Computed values

We ran HSE06 on r2SCAN geometries on the (111) intrinsic stacking fault in SiC (silicon carbide) in F-43m (2% in-plane biaxial tension (strain)) (remark: not checked against measurements) and found that its planar fault energy is 28.3 mJ/m².